Computed values

formula	symmetry	case	theory	result
(10-10)-oriented HfTa₂ surface	P6₃/mmc, hexagonal	-	DFT-r2SCAN	ΔE_F* (r2SCAN) -3.006 eV
Sr3Sc2O6	I4/mmm	(101) surface	DFT-r2SCAN	surface energy per unit area 0.85 J m⁻²
BiSbTe3	P2/m	F on Te's site	the study of a defect in HSE06 (with r2SCAN+rVV10's lattice and size correction)	defect acceptor charge transition level (CTL) relative to EV from the HSE06 hybrid functional 0.51 eV; HSE06 ionization energy of the deepest defect level, measured from the nearer band edge 0.14 eV; EC − ED for F (HSE06) 0.14 eV
calcium metatantalate	P-31m, trigonal	-	r2SCAN+U, scaled to measurement	Mn²⁺ emission energy (r2SCAN+U) 2.43 eV
ErFe2Co3	P6/mmm	-	DFT-r2SCAN	bulk modulus B 148 GPa
Ir₃Si	I4/mcm, tetragonal	-	DFT-r2SCAN	atomic volume 13.7 Å³ per atom
Sr2VO4Cl	Pbcm	-	G0W0@r2SCAN	theoretical difference between the direct and fundamental G0W0 band gaps without excitonic effects 0.00 eV
NaLi₂PS₄	I-42m, tetragonal	-	DFT-r2SCAN	atomic volume 20.0 Å³ per atom